compound	space group	method	remark	result	experiment
Zr₃TiO₈	I-42m	r2SCAN meta-GGA	-	electronic permittivity 5.25; ionic permittivity 33.2; refractive index 2.29; birefringence 0.142; reflectance below the gap 0.154; electronic polarisability 18.6 Å³ per formula unit	-
gamagarite (Ba₂FeV₂O₈(OH))	-	r2SCAN+U and HSE06	has imaginary modes	electronic permittivity 3.71; refractive index 1.92; birefringence 0.084; reflectance below the gap 0.100; electronic polarisability 23.3 Å³ per formula unit; highest polar longitudinal frequency 3356 cm-1	-
Ba₂NBr	R-3m	HSE06 hybrid DFT	-	electronic permittivity 4.68; refractive index 2.16; birefringence 0.088; reflectance below the gap 0.135; electronic polarisability 15.1 Å³ per formula unit	-
C₁₂H₁₄CuN₄O₅	C2	HSE06 hybrid DFT	-	electronic permittivity 2.81; refractive index 1.68; birefringence 0.201; reflectance below the gap 0.064; electronic polarisability 29.5 Å³ per formula unit	-
CrSO4·5H2O	P-1	r2SCAN+U+rVV10 and HSE06	-	electronic permittivity 2.34; ionic permittivity 3.46; refractive index 1.53; birefringence 0.026; reflectance below the gap 0.044; electronic polarisability 13.3 Å³ per formula unit	-
Ca₃BiP	Pnma	r2SCAN and r2SCAN+rVV10	-	electronic permittivity 8.62; ionic permittivity 11.2; refractive index 2.94; birefringence 0.075; reflectance below the gap 0.242; electronic polarisability 26.5 Å³ per formula unit	-
high-temperature yttrium borohydride	-	HSE06 hybrid DFT	-	electronic permittivity 2.64; refractive index 1.62; birefringence 0.000; reflectance below the gap 0.056; electronic polarisability 14.0 Å³ per formula unit	-
K3B6O10Br	R3m	HSE06 hybrid DFT	-	electronic permittivity 2.45; refractive index 1.56; birefringence 0.048; reflectance below the gap 0.048; electronic polarisability 20.3 Å³ per formula unit	size of the birefringence 0.046 (single crystal, at 1064 nm)
K3NaRe2O9	P63/mmc	HSE06 hybrid DFT	-	electronic permittivity 2.93; refractive index 1.71; birefringence 0.047; reflectance below the gap 0.069; electronic polarisability 20.8 Å³ per formula unit	-
ScNb₃(PO₄)₆	R3	HSE06 hybrid DFT	-	electronic permittivity 3.07; refractive index 1.75; birefringence 0.034; reflectance below the gap 0.075; electronic polarisability 47.7 Å³ per formula unit	-
thulium orthoferrite (TmFeO₃)	Pnma	HSE06 hybrid DFT	-	electronic permittivity 4.93; refractive index 2.22; birefringence 0.060; reflectance below the gap 0.144; electronic polarisability 7.42 Å³ per formula unit	-
YInWO₆	P4₂nm	r2SCAN meta-GGA	-	electronic permittivity 4.68; ionic permittivity 22.5; refractive index 2.16; birefringence 0.084; reflectance below the gap 0.135; electronic polarisability 15.3 Å³ per formula unit	-